Calculated properties

Task: estimate the ωB97M-V/SMD//B3LYP-D4 with no outer waters result for the aqueous conversion of [Co(C2H7NO)2(H2O)2]³⁺ (octahedral, singlet, ligand bound by 2 alcohol OH and 2 amine N, protonated at coordinated alcohol O ×2) to [Co(C2H7NO)2(H2O)4]³⁺ (octahedral, singlet, ligand bound by 2 amine N, protonated at alcohol O ×2) (balanced by liquid water; ligand, in any protonation state: ethanolamine) (remark: not checked against measurements).
Answer: standard Gibbs energy change at 25 °C 41.4 kJ/mol

Task: estimate the r2SCAN+rVV10//rev-vdW-DF2 result for the reaction SiH3CH3* → CH3* + SiH3* on Si-terminated IrSi(011) (axes b < a < c) precovered with 4.4 PF3 per nm² (1.57 nm² cell) (remark: not checked against measurements; an adsorbed state may be short-lived).
Answer: reaction energy (each species adsorbed separately) -0.91 eV

Q: What does HSE06 ΔSCF on r2SCAN+rVV10 geometries give for a Si atom (in C4H12NSi; bonded to 2 H and N, and to Si of the surface) of reacted SiH2(NEt2)2 (split into C4H12NSi (on Si) and C4H10N (on Si)) on bare Si(100) in the p(2×2) buckled-dimer reconstruction (coverage 0.42 per nm²) (remark: its lab check passed, but had no case like this; other products may be lower)?
A: The core-level Si 2p3/2 binding energy (from the vacuum level of the adsorbate-free surface, calibrated to one measured line) is 106.20 eV and the core-level Si 2p3/2 binding-energy shift (relative to the substrate's own line) is 1.90 eV.

Task: estimate the ωB97M-V/C-PCM//B3LYP-D4 result for aqueous-phase oxidation of the Si-Si bond of SiH3-SiH3 (Si cluster model) by HO2⁻ (4 further explicit waters, etchant at 1 mol/L, an alternative to the lowest path found, multistep oxidation) (remark: this method missed its lab check).
Answer: Gibbs energy barrier at 25 °C (largest rise from the reactants or any minimum reached first) 51.2 kJ/mol

Q: What does B2GP-PLYP-D3(BJ)//ωB97X-D3(BJ) give for the gas-phase ion-pair formation e⁻ + Mg(OH)(hfac) → Mg(OH)⁺ + hfac⁻ + e⁻ (hfac: hexafluoroacetylacetonato) (remark: not checked against measurements)?
A: The thermochemical threshold energy at 0 K is 8.82 eV.

Task: estimate the DFT (r2SCAN) result for the Ba-S pair (BaHf–SO) in monoclinic HfO2 (space group P2_1/c) (charge 0, on the O site with 3 Hf at 2.04 to 2.14 Å).
Answer: Bader charge of O (one atom 2.5 Å from the defect's centre) -1.35 e, Bader charge of O (one atom 2.6 Å from the defect's centre) -1.28 e, Bader charge of Hf (one atom 2.7 Å from the defect's centre) 2.59 e, Bader charge of O (mean over 2 atoms 2.8 Å from the defect's centre) -1.32 e, Bader charge of Hf (one atom 2.9 Å from the defect's centre) 2.52 e and Bader charge of O (one atom 2.9 Å from the defect's centre) -1.23 e

Q: What does HSE06 ΔSCF give for an N atom (bonded to 4 Ga at 1.90 to 2.01 Å; 2.3 Å from the defect's centre; 6.0 Å into the GaN from the interface at the N face (000-1) of GaN) at interstitial H (charge -1; 4.6 Å into the GaN from the interface at the N face (000-1) of GaN) in a stack of Si3N4/GaN (polar faces) (remark: atoms' shifts narrowly missed their lab check; one small model of the interface)?
A: The core-level N 1s binding-energy shift (relative to the same atom without the defect) is -0.72 eV.

Q: What does TASK on r2SCAN geometries give for Nb-substituted R3m InGaZnO4 (In-site fraction 6.25%, dopant density 7.7×10²⁰ cm⁻³) (crystal with Ga and Zn in separate layers, periodic array of neutral dopants, at the undoped r2SCAN lattice, site symmetry 3m, no spin-orbit coupling) (remark: the same calculation in HSE06 missed its lab check; another form is close in energy, and other methods may prefer it; dopant states pin the Fermi level, so the carrier count is an estimate)?
A: The optical effective mass along c (undoped host with as many electrons in rigid bands) is 0.394 m_e and the optical effective mass perpendicular to c (undoped host with as many electrons in rigid bands) is 0.381 m_e.

Task: estimate the hybrid DFT (HSE06) result for the O self-interstitial (O_i) in baddeleyite (ZrO2) (net spin 1 μB at charge +1 and 0 μB at charge 0) (remark: one charge is never the lowest (negative U); from an extrapolated curve; such values missed their lab check).
Answer: relaxation energy (charge +1, from the geometry of charge 0) 1.31 eV

Task: estimate the RPBE ΔSCF on r2SCAN+rVV10 geometries result for a surface Ti atom (bonded to 5 N and H; 0.1 Å below the adsorbate-free surface's top heavy atom) beside the adsorbed product of the step SiH2(NEt2)2 → SiH2(NEt2)* + NEt2* on pristine TiN(100) (coverage 0.86 per nm²) (remark: its lab check passed, but had no case like this; the program warned about the relaxation's electronic state; the product may have lower forms).
Answer: core-level Ti 2p3/2 binding-energy shift (relative to the substrate's own line) -0.12 eV

Task: estimate the transition-state theory with Eckart tunneling on CCSD(T)//ωB97X-D3(BJ) result for the gas-phase oxidative addition Rh(EtCp) + HF → RhH(EtCp)F (remark: the same calculation in ωB97M-V missed its lab check on rates; needs a change of spin, so may be far slower; another path, which needs no crossing of spins, may set the rate; may be far slower at low pressure; its basis overbinds saddles with such heavy atoms, so the barrier is probably too low).
Answer: log10 of the rate constant in cm³ molecule⁻¹ s⁻¹ (100 °C, singlet path, high-pressure limit) -13.8, log10 of the rate constant in cm³ molecule⁻¹ s⁻¹ (200 °C, singlet path, high-pressure limit) -13.8, log10 of the rate constant in cm³ molecule⁻¹ s⁻¹ (300 °C, singlet path, high-pressure limit) -13.7 and log10 of the rate constant in cm³ molecule⁻¹ s⁻¹ (400 °C, singlet path, high-pressure limit) -13.6

Task: estimate the ωB97M-V/SMD//B3LYP-D4 result for the oxidation of the Si–C bond in Si(OSiH3)2(OH)-CH3 (a cluster model of a low-k organosilicate dielectric) by aqueous H2O2 (3 further explicit waters, etchant at 1 mol/L, multistep oxidation) (remark: this method missed its lab check; probably too high, as this functional overestimates saddles with a long O-O bond).
Answer: Gibbs energy of the second transition state relative to the separated reactants (C-O forms, Si-C breaks, O-O breaks and H transfer, 25 °C) 174.2 kJ/mol

Q: What does CCSD(T)//ωB97X-D3(BJ) give for the gas-phase protolysis HfCl4 + CH3SH → Hf(CH3S)Cl3 + HCl (remark: the same calculation in ωB97M-V missed its lab check on activation energies; the saddle lies below the separated products; its basis overbinds saddles with such heavy atoms, so the barrier is probably too low)?
A: The activation enthalpy at 298 K (from separated reactants, singlet path) is 59.6 kJ/mol.

Task: estimate the PBEsol ΔSCF on r2SCAN+rVV10 geometries result for a C atom (bonded to H and 2 C; one of 5 alike) of intact adsorbed aniline on amorphous InGaZnO4 with 6.9 OH per nm² (coverage 0.86 per nm²) (remark: not checked against measurements; one small patch, and a learned potential made the glass; the surface is metastable, as it has a lower form).
Answer: core-level C 1s binding-energy shift (relative to C bonded to H and 2 C in gaseous aniline, a mean over 5 such atoms) -0.20 eV

Q: What does r2SCAN+rVV10 give for the reaction O-H* + Ta(OEt)5 → O-Ta(OEt)4* + EtOH (first ligand exchange) on hydroxylated α-Al2O3(0001), with 15.3 bridging OH per nm² (1.37 nm² cell) (remark: crowded by its periodic images)?
A: The zero-point correction to the activation barrier (from the adsorbed state) is -0.12 eV and the zero-point correction to the transition-state energy (relative to the separated reactants) is -0.15 eV.

Q: What does DFT (r2SCAN) give for the S-vacancy pair (SO–VO) in beta-Ga2O3 (on the O site with 3 Ga neighbours at a mean 1.91 Å and the O site with 3 Ga neighbours at a mean 1.87 Å, net spin 1 μB at charge +1 and 0 μB at charge 0, in a metastable form at charge +1) (remark: one charge is never the lowest (negative U); such energies were too low in their lab check)?
A: The vertical emission energy if radiative (electron capture at charge +1) is 0.75 eV and the vertical photoionization energy (electron release from charge 0) is 2.82 eV.

Task: estimate the r2SCAN ΔSCF on r2SCAN+rVV10 geometries result for a Cl atom (in Cl5Si2; bonded to Si; one of 5 alike) of the adsorbed product of the step O-H* + Si2Cl6 → O-Si(SiCl3)Cl2* + HCl (SiCl3 = trichlorosilyl) on GaN(0001), with OH on three in four of the top Ga atoms and H2O on the rest (coverage 0.95 per nm²) (remark: its lab check passed, but had no case like this; the slab has an unscreened polarization field; the surface is metastable, as it has a lower form; the slab's own field lowers the top's lines by roughly 0.2 eV against the substrate's; the product may have lower forms).
Answer: core-level Cl 2p3/2 binding energy (from the vacuum level of the adsorbate-free surface, calibrated to one measured line) 204.71 eV

Q: What does LAK on r2SCAN geometries give for an O atom (bonded to 3 In and 1 Zn; to 3 In without the defect; 2.72 Å from the defect) at an O vacancy with one H 2.5 Å away (charge -1; as H on metal; the missing O was bonded to 3 In; the metals nearest to the vacant site are In at 1.9 Å, In at 2.2 Å, In at 2.4 Å, In at 2.5 Å and Ga at 3.6 Å) in a-In–Ga–Zn–O with cation ratio In:Ga:Zn = 5:1:6 (remark: such values missed their lab check; a learned potential made the glass; it may ionize in a larger cell; metals trap two of the electrons, and in HSE06 such forms are almost never as stable as charge +1; includes a lasting rearrangement of the glass)?
A: The quadrupole coupling C_Q of ¹⁷O is 1.73 MHz.

Task: estimate the hybrid DFT (HSE06) result for interstitial H near the interface of orthorhombic HfO2(100) on amorphous Al2O3 (3.5 Å into the amorphous Al2O3 from interface 1, bonded to 1 O at charge +1, bonded to 2 Al at charge -1) (remark: one site in one model; its depth differs with its charge; this method missed its lab check).
Answer: effective correlation energy U (charge 0) -3.29 eV

Task: estimate the r2SCAN+rVV10 result for the ligand transfer F* + SiHCl(CH3)2 → Cl* + SiHF(CH3)2, which hands Cl to a top Al atom (originally bonded to 5 F) on α-AlF3(01-12) at the pentacoordinated surface site (1.92 nm² cell) (remark: not checked against measurements).
Answer: energy of the most strongly bound state found (relative to the separated reactants) -1.73 eV

Task: estimate the RPBE//r2SCAN+rVV10 result for the etch reaction LaCl3(s) + iPrOH(g) → LaCl2(OiPr)(g) + HCl(g) of solid LaCl3 (space group P63/m) (remark: only r2SCAN+rVV10 has a lab check's verdict).
Answer: overall reaction energy per atom removed 1.91 eV

Q: What does PBEsol ΔSCF on r2SCAN+rVV10 geometries give for a Si atom (in C3H9ClSbSiTe; bonded to 3 C and Te) of the adsorbed product of the step O-SbCl2* + Te(SiMe3)2 → O-SbCl(Te(SiMe3))* + SiMe3Cl (earlier: SbCl3 binds at O-H and loses Cl as HCl) on α-cristobalite SiO2 (101) with silanol number α_OH = 4.9 nm⁻² (single silanols) (coverage 0.61 per nm²) (remark: its lab check passed, but had no case like this; the product may have lower forms; less sure, as electrons probably drifted into a level that the hole pulls down)?
A: The core-level Si 2p3/2 binding energy (from the vacuum level of the adsorbate-free surface, calibrated to one measured line) is 105.83 eV and the core-level Si 2p3/2 binding-energy shift (relative to the substrate's own line) is -2.57 eV.

Q: What does hybrid DFT (HSE06) give for a Sc-for-Hf substitution (ScHf) in zircon-type HfSiO4 (charge 0, spin 1/2, about C1 symmetry, nucleus: O with 1 Si at 1.65 Å and 2 Hf at 2.18 to 2.27 Å, 2.45 Å from the atom with the most spin) (remark: a lower, rearranged state exists)?
A: The principal ¹⁷O hyperfine value (smallest in size) is 1.75 MHz, the principal ¹⁷O hyperfine value (middle in size) is 2.63 MHz, the principal ¹⁷O hyperfine value (largest in size) is -98.7 MHz and the core-polarization part of the isotropic ¹⁷O hyperfine coupling is 28.2 MHz.

Task: estimate the hybrid DFT (HSE06) result for In on P's site in zinc-blende InP (space group F-43m) (charge +3, spin 1/2, about Cs symmetry, nucleus: In with 4 P at 2.54 to 2.61 Å, 5.8 Å from the atom with the most spin, mean of 2 alike) (remark: this charge is never the stable one; the isotropic part lacks core polarization).
Answer: isotropic ¹¹⁵In hyperfine coupling a 55.5 MHz and axial ¹¹⁵In hyperfine coupling b (A∥ = a + 2b) 9.35 MHz

Task: estimate the ωB97M-V/C-PCM//B3LYP-D4 result for the aqueous oxidation of the Ge-H bond of GeH3-H by H2SO5 (3 further explicit waters, etchant at 1 mol/L, its parts already together, one-step oxidation) (remark: this method missed its lab check; the change with temperature is unreliable; B3LYP-D4 and ωB97M-V disagree, so the saddle may be misplaced; probably too high, as this functional overestimates saddles with a long O-O bond; ωB97M-V's barriers for Ge and SiGe are far above those from measured etch rates).
Answer: log10 of the Eyring rate per bond in s⁻¹ (80 °C, 1 mol/L of preassociated etchant) -11.1 and log10 of the Eyring rate per bond in s⁻¹ (130 °C, 1 mol/L of preassociated etchant) -8.9

Q: What does rev-vdW-DF2 give for an ordered monolayer of the sulfonic acid C6H6O3S (R-SO3H → RSO3* + H*, R = phenyl, H* on a surface anion) on bare rutile SnO2(110) (4.66 molecules per nm², 2 per cell) (remark: this kind of calculation missed its lab check; sensitive to the slab's thickness; such tilts were far too large; not every molecule is bonded to the surface)?
A: The mean tilt of the tails from the surface normal is 10.5 degrees.

Task: estimate the hybrid DFT (HSE06) result for an interstitial S atom (S_i) in cubic Sc2O3 (in the lowest form on its migration path) (remark: a rival form or path lies close; not checked against measurements).
Answer: relaxation volume (charge +2, Fermi level at the valence band top) 15.8 Å³ and relaxation volume (charge +2, Fermi level at the conduction band bottom) 18.4 Å³

Q: What does HSE06-D3(BJ) on r2SCAN+rVV10 geometries give for Se/1H-MoS2 (one Se atom, pristine free-standing monolayer) (remark: r2SCAN+rVV10 missed the one such barrier measured; bonds of the sheet break open; the guest pulls one of the sheet's atoms from its place; partly strain, at r2SCAN+rVV10's lattice constant)?
A: The energy relative to the free atom (at the transition state for passing through) is 5.27 eV.

Q: What does RPBE on rescaled r2SCAN geometries give for a free-standing 1.17 nm thick (101) film of Ta2Si (space group I4/mcm) (18 atomic layers, both faces Ta-terminated and cut 0.34 Å above the next Si layer)?
A: The density of states at the Fermi level is 0.813 states/(eV atom).

Q: What does DFT (r2SCAN) give for an N vacancy plus H close to the interface between Al2O3 and the (0001) face of GaN (6.2 Å into the GaN from interface 2, the N face, (000-1), of GaN against Al2O3) (remark: one site in one model; not checked against measurements)?
A: The binding energy (positive if bound) relative to a free H atom (charge +1 before and after) is 1.41 eV, the binding energy (positive if bound) relative to a free H atom (charge 0 before and after) is 2.34 eV and the binding energy (positive if bound) relative to a free H atom (Fermi level at the CBM of GaN) is 2.34 eV.

Task: estimate the HSE06-D3(BJ) on r2SCAN+rVV10 geometries result for an antiparallel bilayer of Bi2Se3 in AbCaB CbAcB stacking (sites lettered from the bottom, anions in capitals) (remark: not checked against measurements; rough at this method's coarser settings).
Answer: electrostatic potential step (vacuum above minus below) 5.7 mV

Q: What does LAK on r2SCAN geometries give for an O atom (bonded to 4 Zn; 3.10 Å from the defect) at interstitial H (charge -1; as a hydroxyl; nearest metals Zn at 2.3 Å, In at 2.4 Å, Zn at 2.5 Å, Zn at 2.6 Å and In at 3.1 Å) in amorphous In-Zn oxide (In:Zn = 1:2) (remark: such values missed their lab check; a learned potential made the glass; it may ionize in a larger cell; metals trap two of the electrons, and in HSE06 such forms are almost never as stable as charge +1; includes a lasting rearrangement of the glass)?
A: The quadrupole coupling C_Q of ¹⁷O is -2.56 MHz.